DFT results

* rhombohedral SrCaTeSe (space group R3m, no. 160): r2SCAN+rVV10 calculated density 4.44 g cm⁻³, cohesive energy 4.47 eV/atom
* BaO3Pt (space group Pnma): DFT-r2SCAN calculated density 8.16 g cm⁻³, decomposition energy (negative if stable) -74 meV atom⁻¹, cohesive energy 4.99 eV/atom
* HfCo2Si2 (space group I4/mmm): DFT-r2SCAN calculated density 8.96 g cm⁻³, decomposition energy (negative if stable) -11 meV atom⁻¹, cohesive energy 5.72 eV/atom, Fermi-level density of states 0.40 per eV per atom
* triclinic CuV$_2$O$_5$ (space group P$\bar{1}$, no. 2): DFT-r2SCAN calculated density 4.42 g cm⁻³, decomposition energy (negative if stable) -5 meV atom⁻¹, cohesive energy 5.62 eV/atom
* triclinic Na$_3$LuY$_2$(P$_2$S$_6$)$_3$ (space group P1, no. 1): r2SCAN+rVV10 calculated density 2.84 g cm⁻³, decomposition energy (negative if stable) 38 meV atom⁻¹, cohesive energy 4.15 eV/atom
* tetragonal AgCu$_2$NbTe$_4$ (space group P$\bar{4}$2m, no. 111): DFT-r2SCAN calculated density 6.10 g cm⁻³, decomposition energy (negative if stable) -6 meV atom⁻¹, cohesive energy 3.62 eV/atom
* Rb4SnGeSi2 (space group I-4): r2SCAN+rVV10 calculated density 3.50 g cm⁻³, decomposition energy (negative if stable) 12 meV atom⁻¹, cohesive energy 2.78 eV/atom
* hexagonal YCo$_3$GeB (space group P6/mmm, no. 191): DFT-r2SCAN calculated density 7.77 g cm⁻³, decomposition energy (negative if stable) 27 meV atom⁻¹, cohesive energy 5.14 eV/atom, Fermi-level density of states 0.31 per eV per atom